{"compound": "monoclinic V2IrPt8", "space_group": "C2/m", "method": "r²SCAN", "mean Bader basin volume (V) [Å³]": 9.0, "mean Bader basin volume (Ir) [Å³]": 15.3, "mean Bader basin volume (Pt) [Å³]": 16.2}
{"compound": "orthorhombic In2SiF6", "space_group": "Fmmm", "method": "r²SCAN+rVV10", "gap slope with pressure [meV/GPa]": -522, "theoretical gap slope with log volume [eV]": 9.51, "theoretical least direct gap slope with log volume [eV]": 7.46, "hydrostatic bulk modulus [GPa]": 18.2}
{"compound": "tetragonal NaTi2SbO6", "space_group": "P4mm", "method": "r²SCAN shifted to the HSE06 gap", "refractive index at 589 nm (across c)": 2.15, "refractive index at 589 nm (along c)": 2.22}
{"compound": "A15 Ti3Ir", "method": "r²SCAN", "Curie Weiss temperature [K]": 98}
{"compound": "6H-PbI2", "space_group": "P3m1", "method": "r²SCAN+rVV10", "energy above hull [meV/atom]": 0.0, "cohesive energy [eV/atom]": 2.74, "density [g/cm³]": 6.02, "formation energy with spin-orbit coupling [eV/atom]": -0.645, "lab value": "PbI2 (CdI2 type, P-3m1): formation enthalpy = -41.85 kcal/mol (298 K); PbI2 (P-3m1): cohesive energy = 1.97 eV per atom; PbI2 (hexagonal, layered, P-3m1): density = 6.2 g/cm³"}
{"compound": "TlAs4F13", "space_group": "I-4", "method": "HSE06", "theoretical least direct gap [eV]": 7.04, "theoretical band gap with spin-orbit coupling [eV]": 6.58, "theoretical least direct gap with spin-orbit coupling [eV]": 6.78}
{"compound": "trigonal Cs3Na2YF9", "space_group": "P-3m1", "method": "r²SCAN", "theoretical band gap [eV]": 0.00}
{"compound": "monoclinic C11H18Cl3N3O3", "space_group": "Pc", "method": "r²SCAN+rVV10", "mean electron mass [electron masses]": 13.00}
{"compound": "tetragonal SrTaRuAs2", "space_group": "I-4m2", "method": "r²SCAN", "mean interband ε2 from 800 to 2500 nm": 18}
{"compound": "monoclinic LaRhGe", "space_group": "P21/c", "method": "r²SCAN", "field gradient Vzz (La) [×10²¹ V/m²]": 4.64, "field gradient's asymmetry (La)": 0.61, "quadrupole coupling size (La) [MHz]": 23.1, "highest NQR line (La) [MHz]": 4.76, "field gradient Vzz (Rh) [×10²¹ V/m²]": 17.4, "field gradient's asymmetry (Rh)": 0.42}
{"compound": "orthorhombic NaCdVO4", "space_group": "Cmcm", "method": "r²SCAN shifted to the HSE06 gap", "refractive index at long wavelengths": 1.94, "electronic permittivity": 3.77, "refractive index at 589 nm": 1.99, "birefringence at long wavelengths": 0.046, "birefringence at 589 nm": 0.048, "Abbe number": 27}
{"compound": "MgS", "space_group": "P63mc", "method": "r²SCAN", "bulk over shear modulus": 2.82, "longitudinal sound speed [km/s]": 6.54, "transverse sound speed [km/s]": 3.21, "mean sound speed [km/s]": 3.60, "Debye temperature [K]": 379, "minimum lattice thermal conductivity [W/(m K)]": 0.90}
{"compound": "monoclinic BiCoO(PO4)", "space_group": "P21/c", "method": "r²SCAN+U", "distance to the next valence band of its spin [eV]": 0.00}
{"compound": "triclinic AgP15", "space_group": "P-1", "method": "r²SCAN+rVV10", "gap slope with pressure [meV/GPa]": -184, "theoretical gap slope with log volume [eV]": 4.11, "theoretical least direct gap slope with log volume [eV]": 3.42, "hydrostatic bulk modulus [GPa]": 22.3}
{"compound": "monoclinic Cs2Li2NiF6", "space_group": "C2/m", "method": "r²SCAN+U", "mean Bader basin volume (Cs) [Å³]": 29.4, "mean Bader basin volume (Li) [Å³]": 3.0, "mean Bader basin volume (Ni) [Å³]": 9.4, "mean Bader basin volume (F) [Å³]": 14.8}
{"compound": "monoclinic Ru2TeSe3", "space_group": "Pm", "method": "r²SCAN+rVV10", "states at Fermi level with spin-orbit coupling [per eV per atom]": 0.11}